- Ta (space group Im-3m), in compression along [111], other stresses relaxed: r²SCAN (remark: past the first instability in r2SCAN) transverse strain ε_[1-10] under an applied compressive strain of 22% 8.2 %, transverse strain ε_[1-10] under an applied compressive strain of 24% 8.9 %, transverse strain ε_[1-10] under an applied compressive strain of 26% 9.5 %, transverse strain ε_[1-10] under an applied compressive strain of 28% 10.2 %, transverse strain ε_[1-10] under an applied compressive strain of 30% 10.9 %
- InP (space group F-43m), in tension along [111], other stresses relaxed: r²SCAN lateral strain in the [1-10] direction at 1% elongation -0.2 %, lateral strain in the [1-10] direction at 2.5% elongation -0.5 %, lateral strain in the [1-10] direction at 5% elongation -1.0 %, lateral strain in the [1-10] direction at 7.5% elongation -1.4 %, lateral strain in the [1-10] direction at 10% elongation -1.7 %, lateral strain in the [1-10] direction at 12.5% elongation -1.9 %
- Rh (space group Fm-3m), in compression along [100], other stresses relaxed: r²SCAN transverse strain ε_[010] under an applied compressive strain of 0.8% 0.2 %, transverse strain ε_[010] under an applied compressive strain of 2% 0.6 %, transverse strain ε_[010] under an applied compressive strain of 4% 1.4 %, transverse strain ε_[010] under an applied compressive strain of 6% 2.2 %, transverse strain ε_[010] under an applied compressive strain of 8% 3.1 %, transverse strain ε_[010] under an applied compressive strain of 10% 4.1 %
- Si (space group Fd-3m), in tension along [100], other stresses relaxed: r²SCAN lateral strain in the [010] direction at 30% elongation -5.5 %, lateral strain in the [010] direction at 32.5% elongation -7.4 %
- LiNbO₃ (space group R3c), LiNbO3-type structure, in tension along [0001], other stresses relaxed: r²SCAN lateral strain in the [2-1-10] direction at 1% elongation -0.3 %, lateral strain in the [2-1-10] direction at 2.5% elongation -0.6 %, lateral strain in the [2-1-10] direction at 5% elongation -1.2 %, lateral strain in the [2-1-10] direction at 7.5% elongation -1.6 %, lateral strain in the [2-1-10] direction at 10% elongation -2.0 %
- AlN (space group P6₃mc), ordered alloy with Y substituting for 1 of 2 Al atoms, wurtzite structure, neutral AlYN2 cell of symmetry P3m1, Y fills whole (0001) planes, in tension along [0001], other stresses relaxed: r²SCAN transverse strain ε_⊥ orthogonal to [2-1-10] and the load under an applied tensile strain of 1% -0.4 %, transverse strain ε_⊥ orthogonal to [2-1-10] and the load under an applied tensile strain of 2.5% -0.9 %, transverse strain ε_⊥ orthogonal to [2-1-10] and the load under an applied tensile strain of 5% -1.7 %, transverse strain ε_⊥ orthogonal to [2-1-10] and the load under an applied tensile strain of 7.5% -2.3 %, transverse strain ε_⊥ orthogonal to [2-1-10] and the load under an applied tensile strain of 10% -2.9 %, transverse strain ε_⊥ orthogonal to [2-1-10] and the load under an applied tensile strain of 12.5% -3.3 %
- HfO₂ (space group P2₁/c), baddeleyite structure, axes a < b < c, β = 100°, in tension along [001], other stresses relaxed: r²SCAN transverse strain ε_⊥ orthogonal to [010] and the load under an applied tensile strain of 7.8% -0.5 %
- Ru (space group Fm-3m), in tension along [111], other stresses relaxed: r²SCAN lateral strain in the [1-10] direction at 1% elongation -0.2 %, lateral strain in the [1-10] direction at 2.5% elongation -0.4 %
- AlNi (space group Pm-3m), under a constant hydrostatic pressure of 4 GPa, in tension along [111], other stresses relaxed, stress and strain counted from the hydrostatic state: r²SCAN lateral strain in the [1-10] direction at 1% elongation -0.2 %, lateral strain in the [1-10] direction at 2.5% elongation -0.5 %, lateral strain in the [1-10] direction at 5% elongation -1.0 %, lateral strain in the [1-10] direction at 7.5% elongation -1.5 %, lateral strain in the [1-10] direction at 10% elongation -2.0 %, lateral strain in the [1-10] direction at 12.5% elongation -2.5 %
- C (space group Fd-3m), ordered alloy with Sn substituting for 1 of 16 C atoms, neutral C15Sn cell of symmetry F-43m, in tension along [111], other stresses relaxed: r²SCAN lateral strain in the [1-10] direction at 1% elongation -0.2 %, lateral strain in the [1-10] direction at 2.5% elongation -0.6 %, lateral strain in the [1-10] direction at 3.8% elongation -0.9 %, lateral strain in the [1-10] direction at 4.4% elongation -1.0 %, lateral strain in the [1-10] direction at 5% elongation -1.2 %, lateral strain in the [1-10] direction at 5.6% elongation -1.4 %
- GaN (space group P6₃mc), wurtzite structure, in compression along [2-1-10], other stresses relaxed: r²SCAN (remark: past the first instability in r2SCAN) transverse strain ε_[0001] under an applied compressive strain of 16% 2.2 %, transverse strain ε_[0001] under an applied compressive strain of 18% 2.5 %, transverse strain ε_[0001] under an applied compressive strain of 20% 2.7 %, transverse strain ε_[0001] under an applied compressive strain of 22% 3.0 %, transverse strain ε_[0001] under an applied compressive strain of 24% 3.2 %, transverse strain ε_[0001] under an applied compressive strain of 26% 3.9 %